Simulation summary

We ran HSE06@PBE on MgCdZn2O4 in P3m1 (-2.25% biaxial strain in the (0001) plane, other dimensions held) and found that its theoretical bandgap is 1.92 eV.
When CuAu-I ordered As2GaIn (uniaxial [110] strain of +3%) is calculated with AM05, the minimum optical phonon frequency ω_min at the Γ point (imaginary modes negative) is 61.00 cm-1.
When Sn2SbNbO6 in Amm2 is calculated with MACE-MPA-0 (machine-learned potential), the minimum optical phonon frequency ω_min at the Γ point (imaginary modes negative) is -95.12 cm-1.
When Re3Bi2S3 in P-62m is calculated with PET-OMAD-S (machine-learned potential), the formation energy from the elements is 0.48 eV per atom.